With LAK + Landauer transport, we obtain for the (110)-oriented bcc W/CsCl-type IrAl heterojunction (stacking listed from the bottom, 4:2 coincidence supercell, up to 2.9% strain, close-packed rows aligned) (remark: the same calculation in r2SCAN missed its lab check on sharp joins of pure metals; an idealized interface) a specific resistance (resistance × area) of 14.4 fΩ m², a mean electron reflection probability for incidence from the lower W of 92.4 %, a mean electron reflection probability, upper IrAl side of 78.8 % and a Landauer conductance per unit area of 0.05931 ×10¹⁵ S/m².
With ωB97M-V//ωB97X-D3(BJ), we obtain for the gas-phase dissociation HfMeCl3⁻ → HfCl3⁻ + CH3 (remark: not checked against measurements) a dissociation energy (T = 0 K) of 2.86 eV.
Calculations on the (Ge$_\text{Al}$–H$_\text{i}$) defect complex in α-Al$_{2}$O$_{3}$ (charge +1, spin 1/2, about C1 symmetry, nucleus: Ge with 5 O at 1.82 to 2.14 Å, part of the defect and with the most spin) with HSE06 (remark: this charge is never the stable one; the isotropic part lacks core polarization) yield a principal HFCC A(⁷³Ge), smallest in magnitude of -1405 MHz, a ⁷³Ge A-tensor principal component (second largest in magnitude) of -1406 MHz and a largest-magnitude principal value of the ⁷³Ge hyperfine tensor of -1428 MHz.
With B2GP-PLYP-D3(BJ)//ωB97X-D3(BJ), we obtain for the gas-phase dissociative ionization e⁻ + SiF3(dmae) → SiF2(dmae)⁺ + F + 2 e⁻ (dmae: 2-dimethylaminoethoxo) (remark: not checked against measurements) a 0 K thermochemical threshold energy of 11.51 eV.
With LDA, we obtain for P42/nmc-phase Hf$_{0.5}$Zr$_{0.5}$O$_{2}$ with 12.5% Gd and 6.25% Ce cation substitution, compensated by vacancies on 3.12% of the O sites (fully relaxed Hf$_{13}$Zr$_{13}$Gd$_{4}$Ce$_{2}$O$_{62}$ supercell, one special quasi-random structure) (remark: not checked against measurements; the tetragonal cell is distorted, and is tetragonal only on average; nearer to cubic than to tetragonal) a smallest pseudocubic lattice constant of 5.093 Å, a median of the three pseudocubic lattice parameters of 5.103 Å and a longest pseudocubic lattice parameter of 5.109 Å.
Calculations on the gas-phase dissociative electron attachment e⁻ + Ti(MeCp)F3 → Ti(MeCp)F2⁻ + F with ωB97M-V//ωB97X-D3(BJ) (remark: not checked against measurements; a ground state's spin is unsure) yield a 0 K thermochemical threshold energy of 4.63 eV.
With rev-vdW-DF2, we obtain for Al(C$_{2}$H$_{5}$)Cl/IrAl(110) with mixed Al/Ir termination (remark: this method missed its lab check) a formation energy w.r.t. Al(s) + CH$_{4}$(g) + HCl(g) + H$_{2}$(g) of -1.71 eV.
Calculations on Ta on Si's site in diamond cubic Si (Fd-3m) (charge 0, spin 1/2, about D2d symmetry, nucleus: Si with 4 Si at 2.35 to 2.36 Å, 5.98 Å from the atom with the most spin, mean of 8 alike) with DD-PBE0 on HSE06 geometries (remark: the isotropic part lacks core polarization) yield a Si-29 contact hyperfine constant of -0.86 MHz and an axial spin-dipolar term b of the ²⁹Si A-tensor (A∥ = a$_{iso}$ + 2b) of -0.35 MHz.
Calculations on an isolated Ba⁰–Pb⁰ atom pair (most stable electronic state found) with scalar-relativistic r2SCAN yield a highest occupied molecular orbital (HOMO) energy at r = 1.5 Å of -3.65 eV, a highest occupied molecular orbital (HOMO) energy at r = 1.6 Å of -3.57 eV, a highest occupied molecular orbital (HOMO) energy at r = 1.8 Å of -3.40 eV, a highest occupied molecular orbital (HOMO) energy at r = 2 Å of -3.23 eV, a highest occupied molecular orbital (HOMO) energy at r = 2.2 Å of -3.06 eV and a highest occupied molecular orbital (HOMO) energy at r = 2.4 Å of -2.91 eV.
Calculations on an O atom (bonded to 2 Ga and 1 Zn at 1.80 to 1.96 Å) in amorphous phase of In-Ga-Zn-O with 2:2:1 cation stoichiometry (sample 2, generated by quenching, no defect introduced) with r²SCAN (remark: such values missed their lab check; a learned potential made the glass) yield a ¹⁷O NMR quadrupolar coupling parameter C_Q of 5.63 MHz and an asymmetry parameter of the nuclear quadrupole interaction of 0.22.
Calculations on the elementary step AlBr$_{2}$I* + * → AlBr$_{2}$* + I* on Al$_{3}$Ti(110) with Al termination with r2SCAN+rVV10//rev-vdW-DF2 (remark: the same calculation in rev-vdW-DF2 missed its lab check; no saddle was found on the path) yield an energy barrier of the proposed pathway from the adsorbed reactant of 0.04 eV and an E$_{max}$ of the proposed path vs. gas-phase reactant of -2.30 eV.
With HSE06 ΔSCF on r2SCAN geometries, we obtain for an O atom (neighbours Zn at 1.91 Å (which has 4 O), Zn at 2.04 Å (5 O), Zn at 2.06 Å (4 O), In at 2.14 Å (6 O)) in low-density a-InGaZnO$_{4}$ (ρ = 5.53 g/cm³) (sample 1, generated by quenching, no defect introduced) (remark: not checked against measurements; a learned potential made the glass) an O 1s chemical shift in binding energy, referenced to the average of all O sites in the defect-free film of 0.16 eV.